DFT results

## dissociative (e,2e) reaction of gas-phase SiClBr₃ leading to neutral SiBr₃ and the Cl⁺ ion
PBE0-D3(BJ)//ωB97X-D3(BJ) results
remark: not checked against measurements
reaction threshold energy from thermochemistry at 0 K: 17.35 eV